First-principles data

PBE0-D3(BJ) predicts that gaseous Fe(acnac)3 (acnac: 4-methylamino-3-penten-2-onato) (remark: a ground state's spin is unsure) has an energy of the sextet relative to the doublet of -25.0 kJ/mol and an energy of the quartet relative to the doublet of 29.2 kJ/mol.
ωB97M(2)//PBE0-D3(BJ) predicts that gaseous Mn(MeCp)2 (remark: a ground state's spin is unsure) has an energy of the sextet relative to the doublet of 119.9 kJ/mol.
r2SCAN-D4//PBE0-D3(BJ) gives gaseous Fe(triaz)3 (triaz: 1,3-diisopropyltriazenido) (remark: a ground state's spin is unsure) an energy of the sextet relative to the doublet of 40.8 kJ/mol and an energy of the quartet relative to the doublet of 48.5 kJ/mol.